First-principles data

Task: estimate the rev-vdW-DF2 result for CH3F* → CH3* + F* on Co/Si-terminated CoSi2(110).
Answer: length of the breaking C-F bond in the transition state 1.88 Å, magnitude of the TS imaginary frequency with the slab atoms held fixed 553 1/cm, net Bader charge of the adsorbate at the transition state -0.40 e and ZPE correction to E_a,fwd -0.10 eV